DFT results

Crystal	Space group	Functional	Bulk modulus K [GPa]
Mg2 Y1	P6/mmm, hexagonal	PET-MAD-S 1.6 (machine-learned potential)	34